Calculations on Al3Ta4Ti (I4/mcm) with a learned potential, quasi-harmonic to first order, on a structure that the potential relaxed and DFT didn't yield a mean linear thermal expansion at 300 K by a learned potential of 7.1 10⁻⁶/K, a mean linear thermal expansion from 300 to 1000 K by a learned potential of 7.5 10⁻⁶/K, a mean Grüneisen parameter at 300 K by a learned potential of 1.59, a thermal pressure coefficient at 300 K by a learned potential of 3.55 MPa/K, a thermal expansion along a at 300 K by a learned potential of 5.8 10⁻⁶/K and a thermal expansion along b at 300 K by a learned potential of 5.8 10⁻⁶/K.
Calculations on PmPd5P (P4/mmm) with a learned potential, quasi-harmonic to first order, on a structure that the potential relaxed and DFT didn't yield a mean linear thermal expansion at 300 K by a learned potential of 10.9 10⁻⁶/K, a mean linear thermal expansion from 300 to 1000 K by a learned potential of 11.3 10⁻⁶/K, a mean Grüneisen parameter at 300 K by a learned potential of 2.10, a thermal pressure coefficient at 300 K by a learned potential of 5.07 MPa/K, a thermal expansion along a at 300 K by a learned potential of 11.3 10⁻⁶/K and a thermal expansion along b at 300 K by a learned potential of 11.3 10⁻⁶/K.
With a learned potential, quasi-harmonic to first order, on a structure that the potential relaxed and DFT didn't, we obtain for C4Cr3Tc2 (R3m) a mean linear thermal expansion at 300 K by a learned potential of 5.0 10⁻⁶/K, a mean linear thermal expansion from 300 to 1000 K by a learned potential of 6.3 10⁻⁶/K, a mean Grüneisen parameter at 300 K by a learned potential of 1.54, a thermal pressure coefficient at 300 K by a learned potential of 4.78 MPa/K, a thermal expansion along a at 300 K by a learned potential of 5.3 10⁻⁶/K and a thermal expansion along b at 300 K by a learned potential of 5.3 10⁻⁶/K.
With a learned potential, quasi-harmonic to first order, on a structure that the potential relaxed and DFT didn't, we obtain for S5Sc2Zr (C2/m) a mean linear thermal expansion at 300 K by a learned potential of 10.1 10⁻⁶/K, a mean linear thermal expansion from 300 to 1000 K by a learned potential of 10.8 10⁻⁶/K, a mean Grüneisen parameter at 300 K by a learned potential of 0.83 and a thermal pressure coefficient at 300 K by a learned potential of 1.43 MPa/K.
Calculations on Be8Mg2S3Se7 (P-4m2) with a learned potential, quasi-harmonic to first order, on a structure that the potential relaxed and DFT didn't yield a mean linear thermal expansion at 300 K by a learned potential of 6.5 10⁻⁶/K, a mean linear thermal expansion from 300 to 1000 K by a learned potential of 8.2 10⁻⁶/K, a mean Grüneisen parameter at 300 K by a learned potential of 0.82, a thermal pressure coefficient at 300 K by a learned potential of 1.54 MPa/K, a thermal expansion along a at 300 K by a learned potential of 6.6 10⁻⁶/K and a thermal expansion along b at 300 K by a learned potential of 6.6 10⁻⁶/K.
Calculations on Cs2F6PdSr (Fm-3m) with a learned potential, quasi-harmonic to first order, on a structure that the potential relaxed and DFT didn't yield a mean linear thermal expansion at 300 K by a learned potential of 12.4 10⁻⁶/K, a mean linear thermal expansion from 300 to 1000 K by a learned potential of 13.5 10⁻⁶/K, a mean Grüneisen parameter at 300 K by a learned potential of 1.08, a thermal pressure coefficient at 300 K by a learned potential of 2.20 MPa/K, a thermal expansion along a at 300 K by a learned potential of 12.4 10⁻⁶/K and a thermal expansion along b at 300 K by a learned potential of 12.4 10⁻⁶/K.
Calculations on As7Co16Zr6 (Fm-3m) with a learned potential, quasi-harmonic to first order, on a structure that the potential relaxed and DFT didn't yield a mean linear thermal expansion at 300 K by a learned potential of 10.6 10⁻⁶/K, a mean linear thermal expansion from 300 to 1000 K by a learned potential of 11.3 10⁻⁶/K, a mean Grüneisen parameter at 300 K by a learned potential of 2.13, a thermal pressure coefficient at 300 K by a learned potential of 6.25 MPa/K, a thermal expansion along a at 300 K by a learned potential of 10.6 10⁻⁶/K and a thermal expansion along b at 300 K by a learned potential of 10.6 10⁻⁶/K.
With a learned potential, quasi-harmonic to first order, on a structure that the potential relaxed and DFT didn't, we obtain for Ga3S6Sc (P-31c) a mean linear thermal expansion at 300 K by a learned potential of 10.5 10⁻⁶/K, a mean linear thermal expansion from 300 to 1000 K by a learned potential of 11.3 10⁻⁶/K, a mean Grüneisen parameter at 300 K by a learned potential of 0.36, a thermal pressure coefficient at 300 K by a learned potential of 0.47 MPa/K, a thermal expansion along a at 300 K by a learned potential of 14.2 10⁻⁶/K and a thermal expansion along b at 300 K by a learned potential of 14.2 10⁻⁶/K.
With a learned potential, quasi-harmonic to first order, on a structure that the potential relaxed and DFT didn't, we obtain for CP6Y8 (Fm-3m) a mean linear thermal expansion at 300 K by a learned potential of 7.7 10⁻⁶/K, a mean linear thermal expansion from 300 to 1000 K by a learned potential of 8.3 10⁻⁶/K, a mean Grüneisen parameter at 300 K by a learned potential of 1.28, a thermal pressure coefficient at 300 K by a learned potential of 2.06 MPa/K, a thermal expansion along a at 300 K by a learned potential of 7.7 10⁻⁶/K and a thermal expansion along b at 300 K by a learned potential of 7.7 10⁻⁶/K.
With a learned potential, quasi-harmonic to first order, on a structure that the potential relaxed and DFT didn't, we obtain for Mn5N5Ni (P4/mmm) a mean linear thermal expansion at 300 K by a learned potential of 12.8 10⁻⁶/K, a mean linear thermal expansion from 300 to 1000 K by a learned potential of 14.9 10⁻⁶/K, a mean Grüneisen parameter at 300 K by a learned potential of 1.67, a thermal pressure coefficient at 300 K by a learned potential of 5.92 MPa/K, a thermal expansion along a at 300 K by a learned potential of 14.7 10⁻⁶/K and a thermal expansion along b at 300 K by a learned potential of 14.7 10⁻⁶/K.
With a learned potential, quasi-harmonic to first order, on a structure that the potential relaxed and DFT didn't, we obtain for Al7Ca6O16 (I-43d) a mean linear thermal expansion at 300 K by a learned potential of 5.0 10⁻⁶/K, a mean linear thermal expansion from 300 to 1000 K by a learned potential of 6.5 10⁻⁶/K, a mean Grüneisen parameter at 300 K by a learned potential of 0.78, a thermal pressure coefficient at 300 K by a learned potential of 1.56 MPa/K, a thermal expansion along a at 300 K by a learned potential of 5.0 10⁻⁶/K and a thermal expansion along b at 300 K by a learned potential of 5.0 10⁻⁶/K.
With a learned potential, quasi-harmonic to first order, on a structure that the potential relaxed and DFT didn't, we obtain for MgNi2Cd (Fm-3m) a mean linear thermal expansion at 300 K by a learned potential of 16.0 10⁻⁶/K, a mean linear thermal expansion from 300 to 1000 K by a learned potential of 16.7 10⁻⁶/K, a mean Grüneisen parameter at 300 K by a learned potential of 1.88, a thermal pressure coefficient at 300 K by a learned potential of 5.11 MPa/K, a thermal expansion along a at 300 K by a learned potential of 16.0 10⁻⁶/K and a thermal expansion along b at 300 K by a learned potential of 16.0 10⁻⁶/K.
With a learned potential, quasi-harmonic to first order, on a structure that the potential relaxed and DFT didn't, we obtain for BO3Sc (R-3c) a mean linear thermal expansion at 300 K by a learned potential of 4.3 10⁻⁶/K, a mean linear thermal expansion from 300 to 1000 K by a learned potential of 5.7 10⁻⁶/K, a mean Grüneisen parameter at 300 K by a learned potential of 0.86, a thermal pressure coefficient at 300 K by a learned potential of 2.22 MPa/K, a thermal expansion along a at 300 K by a learned potential of 1.0 10⁻⁶/K and a thermal expansion along b at 300 K by a learned potential of 1.0 10⁻⁶/K. In experiments on BO3Sc (calcite type, R-3c), the linear thermal expansion coefficient is 9.72 10⁻⁶/K (along c, 298 K) and the linear thermal expansion coefficient is 1.24 10⁻⁶/K (in the basal plane, 298 K).
Calculations on Si2V (P6222) with a learned potential, quasi-harmonic to first order, on a structure that the potential relaxed and DFT didn't yield a mean linear thermal expansion at 300 K by a learned potential of 8.3 10⁻⁶/K, a mean linear thermal expansion from 300 to 1000 K by a learned potential of 9.4 10⁻⁶/K, a mean Grüneisen parameter at 300 K by a learned potential of 1.57, a thermal pressure coefficient at 300 K by a learned potential of 4.29 MPa/K, a thermal expansion along a at 300 K by a learned potential of 8.8 10⁻⁶/K and a thermal expansion along b at 300 K by a learned potential of 8.8 10⁻⁶/K. In experiments on it, the linear thermal expansion coefficient is 11.2 10⁻⁶/K (298 K).
Calculations on Cs2F6SrV (Fm-3m) with a learned potential, quasi-harmonic to first order, on a structure that the potential relaxed and DFT didn't yield a mean linear thermal expansion at 300 K by a learned potential of 15.0 10⁻⁶/K, a mean linear thermal expansion from 300 to 1000 K by a learned potential of 16.2 10⁻⁶/K, a mean Grüneisen parameter at 300 K by a learned potential of 1.26, a thermal pressure coefficient at 300 K by a learned potential of 2.64 MPa/K, a thermal expansion along a at 300 K by a learned potential of 15.0 10⁻⁶/K and a thermal expansion along b at 300 K by a learned potential of 15.0 10⁻⁶/K.
With a learned potential, quasi-harmonic to first order, on a structure that the potential relaxed and DFT didn't, we obtain for S5Sc2Sn (C2/m) a mean linear thermal expansion at 300 K by a learned potential of 8.4 10⁻⁶/K, a mean linear thermal expansion from 300 to 1000 K by a learned potential of 9.1 10⁻⁶/K, a mean Grüneisen parameter at 300 K by a learned potential of 0.63 and a thermal pressure coefficient at 300 K by a learned potential of 1.05 MPa/K.